Calculated properties

Ta3PtN (tantalum platinum nitride) (space group Pm-3m, no. 221) was studied in LDA, where its DOS within ~0.2 eV of E_F equals 0.728 states/eV per atom. Y2CuAgSe4 (yttrium copper silver selenide) (space group Cm, no. 8) was studied in r²SCAN, where its mean interatomic distance between copper and its 4 nearest neighbouring atoms equals 2.539 angstrom and its mean interatomic distance between silver and its 4 nearest neighbouring atoms equals 2.617 angstrom.